formula  symmetry  case  theory  remark  result
Mg2CdTeSe2  Cmc21  holes  HSE06 with spin–orbit coupling  -  absolute Seebeck coefficient S(T = 900 K) at doping level N = 1e+18 cm⁻³ 727 μV/K; absolute Seebeck coefficient S(T = 900 K) at doping level N = 1e+19 cm⁻³ 529 μV/K; absolute Seebeck coefficient S(T = 900 K) at doping level N = 1e+20 cm⁻³ 332 μV/K; absolute Seebeck coefficient S(T = 900 K) at doping level N = 1e+21 cm⁻³ 148 μV/K
Sr4BiSbO  I4mm  holes  HSE06 with spin–orbit coupling  -  absolute Seebeck coefficient S(T = 900 K) at doping level N = 1e+18 cm⁻³ 565 μV/K; absolute Seebeck coefficient S(T = 900 K) at doping level N = 1e+19 cm⁻³ 371 μV/K; absolute Seebeck coefficient S(T = 900 K) at doping level N = 1e+20 cm⁻³ 189 μV/K; absolute Seebeck coefficient S(T = 900 K) at doping level N = 1e+21 cm⁻³ 60 μV/K
BaPtS2  Cmcm, #63  p-type carriers  r2SCAN with spin–orbit coupling  The undoped crystal's own electrons and holes change the coefficient by 10 μV/K or more up to 10¹⁹ per cm³ at 300 K, up to 10²⁰ at 600 K and up to 10²⁰ at 900 K, and the second set's often at heavier doping and lower temperature too. Those values, of which some even have their sign reversed, hang on the gap, and on giving electrons and holes the same relaxation time. r2SCAN usually makes a gap too narrow. HSE06 gives these bands a gap of 0.92 eV  absolute Seebeck coefficient S(T = 900 K) at doping level N = 1e+18 cm⁻³ -31 μV/K; absolute Seebeck coefficient S(T = 900 K) at doping level N = 1e+19 cm⁻³ -19 μV/K; absolute Seebeck coefficient S(T = 900 K) at doping level N = 1e+20 cm⁻³ 93 μV/K; absolute Seebeck coefficient S(T = 900 K) at doping level N = 1e+21 cm⁻³ 122 μV/K
MoSeS (molybdenum sulfoselenide)  P-3m1, #164  n-type carriers  HSE06 with spin–orbit coupling  -  absolute Seebeck coefficient S(T = 900 K) at doping level N = 1e+18 cm⁻³ -764 μV/K; absolute Seebeck coefficient S(T = 900 K) at doping level N = 1e+19 cm⁻³ -577 μV/K; absolute Seebeck coefficient S(T = 900 K) at doping level N = 1e+20 cm⁻³ -380 μV/K; absolute Seebeck coefficient S(T = 900 K) at doping level N = 1e+21 cm⁻³ -186 μV/K
ZnIn2SnAs4  I-42m, #121  n-type carriers  HSE06 with spin–orbit coupling  -  absolute Seebeck coefficient S(T = 900 K) at doping level N = 1e+18 cm⁻³ -229 μV/K; absolute Seebeck coefficient S(T = 900 K) at doping level N = 1e+19 cm⁻³ -110 μV/K
CsSn2Cl5  I4/mcm, #140  p-type carriers  HSE06 with spin–orbit coupling  -  absolute Seebeck coefficient S(T = 900 K) at doping level N = 1e+18 cm⁻³ 784 μV/K; absolute Seebeck coefficient S(T = 900 K) at doping level N = 1e+19 cm⁻³ 585 μV/K; absolute Seebeck coefficient S(T = 900 K) at doping level N = 1e+20 cm⁻³ 387 μV/K; absolute Seebeck coefficient S(T = 900 K) at doping level N = 1e+21 cm⁻³ 187 μV/K
CdZnO2  Pmn21  electrons  HSE06 with spin–orbit coupling  -  absolute Seebeck coefficient S(T = 900 K) at doping level N = 1e+18 cm⁻³ -434 μV/K; absolute Seebeck coefficient S(T = 900 K) at doping level N = 1e+19 cm⁻³ -242 μV/K; absolute Seebeck coefficient S(T = 900 K) at doping level N = 1e+20 cm⁻³ -92 μV/K
ordered BeGeAs1.5P0.5  C2, #5  p-type carriers  HSE06 with spin–orbit coupling  -  absolute Seebeck coefficient S(T = 900 K) at doping level N = 1e+18 cm⁻³ 612 μV/K; absolute Seebeck coefficient S(T = 900 K) at doping level N = 1e+19 cm⁻³ 416 μV/K; absolute Seebeck coefficient S(T = 900 K) at doping level N = 1e+20 cm⁻³ 234 μV/K; absolute Seebeck coefficient S(T = 900 K) at doping level N = 1e+21 cm⁻³ 97 μV/K
BaAgBiTe3  P21/m, #11  p-type carriers  HSE06 with spin–orbit coupling  -  absolute Seebeck coefficient S(T = 900 K) at doping level N = 1e+18 cm⁻³ -177 μV/K; absolute Seebeck coefficient S(T = 900 K) at doping level N = 1e+19 cm⁻³ 104 μV/K; absolute Seebeck coefficient S(T = 900 K) at doping level N = 1e+20 cm⁻³ 246 μV/K; absolute Seebeck coefficient S(T = 900 K) at doping level N = 1e+21 cm⁻³ 63 μV/K
C2H4N8O2Rb2  P21/c, #14  p-type carriers  r2SCAN with spin–orbit coupling  The holes are so heavy that they may hop rather than move in bands, which the calculation assumes  absolute Seebeck coefficient S(T = 900 K) at doping level N = 1e+18 cm⁻³ 770 μV/K; absolute Seebeck coefficient S(T = 900 K) at doping level N = 1e+19 cm⁻³ 572 μV/K; absolute Seebeck coefficient S(T = 900 K) at doping level N = 1e+20 cm⁻³ 373 μV/K; absolute Seebeck coefficient S(T = 900 K) at doping level N = 1e+21 cm⁻³ 166 μV/K
rhombohedral holmium oxide fluoride  -  p-type carriers  r2SCAN with spin–orbit coupling  -  absolute Seebeck coefficient S(T = 900 K) at doping level N = 1e+18 cm⁻³ 816 μV/K; absolute Seebeck coefficient S(T = 900 K) at doping level N = 1e+19 cm⁻³ 618 μV/K; absolute Seebeck coefficient S(T = 900 K) at doping level N = 1e+20 cm⁻³ 419 μV/K; absolute Seebeck coefficient S(T = 900 K) at doping level N = 1e+21 cm⁻³ 221 μV/K
Sr2ScAlO5  Ima2  holes  r2SCAN with spin–orbit coupling  -  absolute Seebeck coefficient S(T = 900 K) at doping level N = 1e+18 cm⁻³ 722 μV/K; absolute Seebeck coefficient S(T = 900 K) at doping level N = 1e+19 cm⁻³ 524 μV/K; absolute Seebeck coefficient S(T = 900 K) at doping level N = 1e+20 cm⁻³ 328 μV/K; absolute Seebeck coefficient S(T = 900 K) at doping level N = 1e+21 cm⁻³ 151 μV/K
o-phosphoric anhydride  -  n-type carriers  HSE06 with spin–orbit coupling  -  absolute Seebeck coefficient S(T = 900 K) at doping level N = 1e+18 cm⁻³ -558 μV/K; absolute Seebeck coefficient S(T = 900 K) at doping level N = 1e+19 cm⁻³ -361 μV/K; absolute Seebeck coefficient S(T = 900 K) at doping level N = 1e+20 cm⁻³ -176 μV/K
ordered AgAlTe1.5S0.5  C2, #5  p-type carriers  HSE06 with spin–orbit coupling  -  absolute Seebeck coefficient S(T = 900 K) at doping level N = 1e+18 cm⁻³ 683 μV/K; absolute Seebeck coefficient S(T = 900 K) at doping level N = 1e+19 cm⁻³ 486 μV/K; absolute Seebeck coefficient S(T = 900 K) at doping level N = 1e+20 cm⁻³ 298 μV/K; absolute Seebeck coefficient S(T = 900 K) at doping level N = 1e+21 cm⁻³ 144 μV/K
AgInTe2 (silver indium ditelluride)  Pna21, #33  n-type carriers  HSE06 with spin–orbit coupling  -  absolute Seebeck coefficient S(T = 900 K) at doping level N = 1e+18 cm⁻³ -339 μV/K; absolute Seebeck coefficient S(T = 900 K) at doping level N = 1e+19 cm⁻³ -164 μV/K; absolute Seebeck coefficient S(T = 900 K) at doping level N = 1e+20 cm⁻³ -71 μV/K
beta-magnesium silver antimonide  -  p-type carriers  HSE06 with spin–orbit coupling  -  absolute Seebeck coefficient S(T = 900 K) at doping level N = 1e+18 cm⁻³ 15 μV/K; absolute Seebeck coefficient S(T = 900 K) at doping level N = 1e+19 cm⁻³ 16 μV/K; absolute Seebeck coefficient S(T = 900 K) at doping level N = 1e+20 cm⁻³ 17 μV/K; absolute Seebeck coefficient S(T = 900 K) at doping level N = 1e+21 cm⁻³ 28 μV/K